{"compound": "(010)-oriented Hg₃SnSe₄ surface", "space_group": "Pmn2₁, #31", "system": "slab thickness = 15.0 Å", "method": "HSE06", "calculated smallest direct gap [eV]": 1.428}
{"compound": "(112̄0)-oriented BiInSe₂ surface", "space_group": "R3m, #160", "system": "slab thickness = 4.2 Å", "method": "HSEsol", "calculated smallest direct gap [eV]": 2.294}